DFT results

cassiterite (stannic oxide), V<sub>Sn</sub>, net spin 2 μB at charge -2 and 1 μB at charge -3; DD-r²SCAN (remark: one charge is never the lowest (negative U); such values missed their lab check); relaxation energy (charge -2, from the geometry of charge -3): 1.29 eV; Huang Rhys factor (charge -2, from the geometry of charge -3): 37; effective phonon energy (charge -2, along the -2/-3 configuration coordinate): 30 meV; relaxation energy (charge -3, from the geometry of charge -2): 1.41 eV; Huang Rhys factor (charge -3, from the geometry of charge -2): 37; effective phonon energy (charge -3, along the -2/-3 configuration coordinate): 34 meV
cubic boron arsenide, Bi<sub>B</sub>, net spin 0 μB at charge +2 and 1 μB at charge +1; DD-r²SCAN (remark: such values missed their lab check); relaxation energy (charge +2, from the geometry of charge +1): 0.09 eV; Huang Rhys factor (charge +2, from the geometry of charge +1): 2.5; effective phonon energy (charge +2, along the +2/+1 configuration coordinate): 34 meV; relaxation energy (charge +1, from the geometry of charge +2): 0.09 eV; Huang Rhys factor (charge +1, from the geometry of charge +2): 2.6; effective phonon energy (charge +1, along the +2/+1 configuration coordinate): 33 meV
alpha-aluminium oxide, C<sub>O</sub>, net spin 1 μB at charge -1 and 0 μB at charge -2, in a metastable form at charge -1; HSE06 (remark: such values missed their lab check); relaxation energy (charge -1, from the geometry of charge -2): 1.39 eV; Huang Rhys factor (charge -1, from the geometry of charge -2): 21; effective phonon energy (charge -1, along the -1/-2 configuration coordinate): 59 meV; relaxation energy (charge -2, from the geometry of charge -1): 1.42 eV; Huang Rhys factor (charge -2, from the geometry of charge -1): 21; effective phonon energy (charge -2, along the -1/-2 configuration coordinate): 60 meV
wurtzite gallium(III) nitride (No. 186), F<sub>i</sub>–H<sub>i</sub> pair, net spin 0 μB at charge +2 and 1 μB at charge +1; HISS (remark: the same atoms are lower as another defect; a lower electronic state was found; it has rearranged away from the named sites; from an extrapolated curve; such values missed their lab check); relaxation energy (charge +1, from the geometry of charge +2): 4.78 eV
ordered Hf<sub>0.5</sub>Zr<sub>0.5</sub>O<sub>2</sub> (No. 7), C<sub>O</sub>, on the O site with 2 Hf + 2 Zr neighbours at a mean 2.19 Å, net spin 1 μB at charge +5 and 0 μB at charge +4; HSE06 (remark: it has rearranged away from the named sites; one charge is never the lowest (negative U); an unsure charge correction; a lower structure may be missing; such values missed their lab check); relaxation energy (charge +5, from the geometry of charge +4): 1.53 eV; Huang Rhys factor (charge +5, from the geometry of charge +4): 33; effective phonon energy (charge +5, along the +5/+4 configuration coordinate): 42 meV; relaxation energy (charge +4, from the geometry of charge +5): 1.59 eV; Huang Rhys factor (charge +4, from the geometry of charge +5): 31; effective phonon energy (charge +4, along the +5/+4 configuration coordinate): 47 meV
IGZO (No. 10), Al<sub>Zn</sub>–V<sub>Zn</sub> pair, with its cations ordered, net spin 1 μB at charge 0 and 0 μB at charge -1; r2SCAN (remark: one charge is never the lowest (negative U); from an extrapolated curve; such values missed their lab check); relaxation energy (charge 0, from the geometry of charge -1): 0.34 eV; Huang Rhys factor (charge 0, from the geometry of charge -1): 7.4
beta-Ga2O3 (C2/m), Au on Ga's site, on the Ga site with 6 O neighbours at a mean 2.00 Å, net spin 1 μB at charge -1 and 0 μB at charge -2; r2SCAN (remark: it has rearranged away from the named sites; from an extrapolated curve; such values missed their lab check); relaxation energy (charge -2, from the geometry of charge -1): 1.68 eV
bixbyite indium sesquioxide, Te<sub>O</sub>, net spin 0 μB at charge +2 and 1 μB at charge +1; HISS (remark: one charge is never the lowest (negative U); such values missed their lab check); relaxation energy (charge +2, from the geometry of charge +1): 1.42 eV; Huang Rhys factor (charge +2, from the geometry of charge +1): 40; effective phonon energy (charge +2, along the +2/+1 configuration coordinate): 33 meV; effective phonon energy (charge +1, along the +2/+1 configuration coordinate): 25 meV
rutile germanium oxide, Pd<sub>Ge</sub>, net spin 0 μB at charge 0 and 1 μB at charge -1; HISS (remark: such values missed their lab check); relaxation energy (charge 0, from the geometry of charge -1): 1.16 eV; Huang Rhys factor (charge 0, from the geometry of charge -1): 16; effective phonon energy (charge 0, along the 0/-1 configuration coordinate): 69 meV; relaxation energy (charge -1, from the geometry of charge 0): 1.23 eV; Huang Rhys factor (charge -1, from the geometry of charge 0): 17; effective phonon energy (charge -1, along the 0/-1 configuration coordinate): 68 meV
wurtzite aluminum nitride (No. 186), Sb<sub>N</sub>, net spin 0 μB at charge 0 and 1 μB at charge -1; HSE06 (remark: such values missed their lab check); relaxation energy (charge 0, from the geometry of charge -1): 1.30 eV; Huang Rhys factor (charge 0, from the geometry of charge -1): 29; effective phonon energy (charge 0, along the 0/-1 configuration coordinate): 41 meV; effective phonon energy (charge -1, along the 0/-1 configuration coordinate): 42 meV; emission width at 0 K (hole capture at charge -1): 0.61 eV
beta-Si3N4 (P63/m), Mg on Si's site next to Ti on Si's site, net spin 1 μB at charge +1 and 0 μB at charge 0; DD-r²SCAN (remark: from an extrapolated curve; such values missed their lab check); relaxation energy (charge +1, from the geometry of charge 0): 0.78 eV; Huang Rhys factor (charge +1, from the geometry of charge 0): 11
diamond (carbon), O<sub>C</sub>, net spin 0 μB at charge +2 and 1 μB at charge +1; r2SCAN (remark: one charge would lose its carrier to a band; such values missed their lab check); relaxation energy (charge +2, from the geometry of charge +1): 0.35 eV; Huang Rhys factor (charge +2, from the geometry of charge +1): 8.9; effective phonon energy (charge +2, along the +2/+1 configuration coordinate): 39 meV; relaxation energy (charge +1, from the geometry of charge +2): 0.58 eV; Huang Rhys factor (charge +1, from the geometry of charge +2): 7.5; effective phonon energy (charge +1, along the +2/+1 configuration coordinate): 76 meV
diamond cubic silicon, Al<sub>Si</sub>–In<sub>Si</sub> pair, net spin 0 μB at charge 0 and 1 μB at charge -1; HSE06 (remark: such values missed their lab check); relaxation energy (charge 0, from the geometry of charge -1): 0.19 eV; Huang Rhys factor (charge 0, from the geometry of charge -1): 10; effective phonon energy (charge 0, along the 0/-1 configuration coordinate): 20 meV; relaxation energy (charge -1, from the geometry of charge 0): 0.25 eV; Huang Rhys factor (charge -1, from the geometry of charge 0): 9.8; effective phonon energy (charge -1, along the 0/-1 configuration coordinate): 26 meV
sinoite (disilicon dinitride oxide), P<sub>Si</sub>, net spin 0 μB at charge -1 and 1 μB at charge -2; HSE06 (remark: it has rearranged away from the named sites; one charge is never the lowest (negative U); from an extrapolated curve; such values missed their lab check); relaxation energy (charge -2, from the geometry of charge -1): 1.98 eV; Huang Rhys factor (charge -2, from the geometry of charge -1): 67
monoclinic hafnium dioxide (No. 14), Nb<sub>Hf</sub>–Si<sub>Hf</sub> pair, net spin 1 μB at charge 0 and 2 μB at charge -1, in a metastable form at charge -1; r2SCAN (remark: such values missed their lab check); relaxation energy (charge 0, from the geometry of charge -1): 0.80 eV; Huang Rhys factor (charge 0, from the geometry of charge -1): 15; effective phonon energy (charge 0, along the 0/-1 configuration coordinate): 44 meV; effective phonon energy (charge -1, along the 0/-1 configuration coordinate): 41 meV
4H-silicon carbide (No. 186), Si<sub>C</sub>–V<sub>C</sub> pair, on the hexagonal site of C and the quasi-cubic site of C, net spin 0 μB at charge 0 and 1 μB at charge -1; HISS (remark: such values missed their lab check); relaxation energy (charge 0, from the geometry of charge -1): 0.58 eV; Huang Rhys factor (charge 0, from the geometry of charge -1): 13; effective phonon energy (charge 0, along the 0/-1 configuration coordinate): 40 meV; relaxation energy (charge -1, from the geometry of charge 0): 0.55 eV; Huang Rhys factor (charge -1, from the geometry of charge 0): 13; effective phonon energy (charge -1, along the 0/-1 configuration coordinate): 39 meV
alpha-quartz silicon dioxide, B<sub>Si</sub>–P<sub>Si</sub> pair, net spin 1 μB at charge +1 and 0 μB at charge 0, in a metastable form at charge 0; HISS (remark: such values missed their lab check); relaxation energy (charge +1, from the geometry of charge 0): 1.34 eV; Huang Rhys factor (charge +1, from the geometry of charge 0): 25; effective phonon energy (charge +1, along the +1/0 configuration coordinate): 46 meV; relaxation energy (charge 0, from the geometry of charge +1): 1.98 eV; Huang Rhys factor (charge 0, from the geometry of charge +1): 31; effective phonon energy (charge 0, along the +1/0 configuration coordinate): 59 meV
CuAu-I ordered In<sub>0.5</sub>Ga<sub>0.5</sub>As, Re<sub>Ga</sub>, net spin 1 μB at charge +1 and 0 μB at charge 0; r2SCAN (remark: one charge would lose its carrier to a band; such values missed their lab check); relaxation energy (charge +1, from the geometry of charge 0): 0.06 eV; Huang Rhys factor (charge +1, from the geometry of charge 0): 3.1; effective phonon energy (charge +1, along the +1/0 configuration coordinate): 18 meV; relaxation energy (charge 0, from the geometry of charge +1): 0.06 eV; Huang Rhys factor (charge 0, from the geometry of charge +1): 3.1; effective phonon energy (charge 0, along the +1/0 configuration coordinate): 18 meV
rock-salt magnesia, H<sub>i</sub>, net spin 1 μB at charge 0 and 0 μB at charge -1; r2SCAN (remark: one charge is never the lowest (negative U); such values missed their lab check); relaxation energy (charge 0, from the geometry of charge -1): 1.72 eV; Huang Rhys factor (charge 0, from the geometry of charge -1): 26; effective phonon energy (charge 0, along the 0/-1 configuration coordinate): 61 meV; relaxation energy (charge -1, from the geometry of charge 0): 1.92 eV; Huang Rhys factor (charge -1, from the geometry of charge 0): 27; effective phonon energy (charge -1, along the 0/-1 configuration coordinate): 67 meV
2H-molybdenum(IV) sulfide, V<sub>S</sub>, net spin 0 μB at charge 0 and 1 μB at charge -1; HSE06 (remark: may be a broken-symmetry spin state; such values missed their lab check); relaxation energy (charge 0, from the geometry of charge -1): 0.09 eV; Huang Rhys factor (charge 0, from the geometry of charge -1): 4.2; effective phonon energy (charge 0, along the 0/-1 configuration coordinate): 21 meV; relaxation energy (charge -1, from the geometry of charge 0): 0.09 eV; Huang Rhys factor (charge -1, from the geometry of charge 0): 4.4; effective phonon energy (charge -1, along the 0/-1 configuration coordinate): 21 meV
cubic Y2O3 (Ia-3), vanadium (V, which isn't a vacancy) on Y's site, on the Y site with 6 O neighbours at a mean 2.28 Å, net spin 1 μB at charge +1 and 2 μB at charge 0; DD-r²SCAN (remark: such values missed their lab check); relaxation energy (charge +1, from the geometry of charge 0): 1.25 eV; Huang Rhys factor (charge +1, from the geometry of charge 0): 20; effective phonon energy (charge +1, along the +1/0 configuration coordinate): 58 meV; relaxation energy (charge 0, from the geometry of charge +1): 1.31 eV; Huang Rhys factor (charge 0, from the geometry of charge +1): 24; effective phonon energy (charge 0, along the +1/0 configuration coordinate): 52 meV
zinc-blende gallium(III) phosphide, Mo<sub>Ga</sub>, net spin 1 μB at charge 0 and 0 μB at charge -1; HSE06 (remark: such values missed their lab check); relaxation energy (charge 0, from the geometry of charge -1): 0.09 eV; Huang Rhys factor (charge 0, from the geometry of charge -1): 3.1; effective phonon energy (charge 0, along the 0/-1 configuration coordinate): 24 meV; relaxation energy (charge -1, from the geometry of charge 0): 0.09 eV; Huang Rhys factor (charge -1, from the geometry of charge 0): 3.1; effective phonon energy (charge -1, along the 0/-1 configuration coordinate): 24 meV
monoclinic zirconium oxide (No. 14), C<sub>O</sub>, on the O site with 3 Zr neighbours at a mean 2.09 Å, net spin 1 μB at charge +1 and 0 μB at charge 0, in a metastable form at charge 0; HSE06 (remark: one charge is never the lowest (negative U); such values missed their lab check); relaxation energy (charge +1, from the geometry of charge 0): 1.07 eV; Huang Rhys factor (charge +1, from the geometry of charge 0): 22; effective phonon energy (charge +1, along the +1/0 configuration coordinate): 43 meV; relaxation energy (charge 0, from the geometry of charge +1): 1.01 eV; Huang Rhys factor (charge 0, from the geometry of charge +1): 21; effective phonon energy (charge 0, along the +1/0 configuration coordinate): 42 meV
zinc-blende GaAs (F-43m), N on As's site next to interstitial H, net spin 1 μB at charge 0 and 0 μB at charge -1, in a metastable form at charge 0; HSE06 (remark: from an extrapolated curve; such values missed their lab check); relaxation energy (charge 0, from the geometry of charge -1): 0.83 eV
sphalerite zinc(II) selenide, Cr<sub>Zn</sub>, net spin 4 μB at charge 0 and 5 μB at charge -1; HISS (remark: such values missed their lab check); relaxation energy (charge 0, from the geometry of charge -1): 0.22 eV; Huang Rhys factor (charge 0, from the geometry of charge -1): 13; effective phonon energy (charge 0, along the 0/-1 configuration coordinate): 14 meV; relaxation energy (charge -1, from the geometry of charge 0): 0.23 eV; Huang Rhys factor (charge -1, from the geometry of charge 0): 13; effective phonon energy (charge -1, along the 0/-1 configuration coordinate): 15 meV
A-lanthanum(III) oxide, C<sub>La</sub>, net spin 3 μB at charge +4 and 2 μB at charge +3, in a metastable form at charge +3; r2SCAN (remark: it has rearranged away from the named sites; the same atoms are lower as another defect; the spin is unsure; one charge would lose its carrier to a band; from an extrapolated curve; such values missed their lab check); relaxation energy (charge +4, from the geometry of charge +3): 0.48 eV; Huang Rhys factor (charge +4, from the geometry of charge +3): 16